Calculated properties

dissociative ionization of gaseous Si2HCl5 into Si(SiCl3)Cl2 + H⁺ + 2 e⁻ by electron impact, parent molecule: pentachlorodisilane; B2GP-PLYP-D3(BJ)//ωB97X-D3(BJ) (remark: not checked against measurements); thermochemical reaction threshold ΔE(0 K): 17.22 eV
gas-phase dissociative ionization e⁻ + W(O)Me2 → W(O)Me + CH3⁺ + 2 e⁻; ωB97M-V//ωB97X-D3(BJ) (remark: not checked against measurements; a ground state's spin is unsure); thermochemical reaction threshold ΔE(0 K): 13.05 eV
the gas-phase ion-pair formation e⁻ + RuFCl3 → RuCl3⁺ + F⁻ + e⁻; ωB97M-V//ωB97X-D3(BJ) (remark: not checked against measurements; a ground state's spin is unsure); thermochemical reaction threshold ΔE(0 K): 9.60 eV
gas-phase dissociative electron attachment e⁻ + TiCl(OMe) → TiCl⁻ + OCH3; ωB97M-V//ωB97X-D3(BJ) (remark: not checked against measurements); thermochemical reaction threshold ΔE(0 K): 3.58 eV